{"compound": "Ba3MgGa3 intermetallic", "space_group": "#194", "method": "r²SCAN", "average QTAIM atomic volume of Ba [Å³]": 32.2, "average QTAIM atomic volume of Mg [Å³]": 29.2, "average QTAIM atomic volume of Ga [Å³]": 36.8}
{"compound": "Ba2SrCu2 intermetallic", "space_group": "#127", "method": "r²SCAN", "bulk resistivity times mean free path along the axis where the product is largest [×10⁻¹⁶ Ω m²]": 43.1}
{"compound": "Ba5La3Te8 (barium lanthanum telluride)", "space_group": "#166", "method": "r2SCAN+rVV10", "average QTAIM charge of Ba [e]": 1.32, "average QTAIM charge of La [e]": 1.63, "average QTAIM charge of Te [e]": -1.43}
{"compound": "Sr2AlSn2 intermetallic", "space_group": "#72", "method": "r²SCAN", "unsigned quadrupole coupling constant (QCC) of Al [MHz]": 4.12, "max. NQR freq. (Al) [MHz]": 1.22, "principal component of the electric field gradient at the tin site [×10²¹ V/m²]": -3.11, "Sn quadrupolar asymmetry parameter η_Q": 0.86}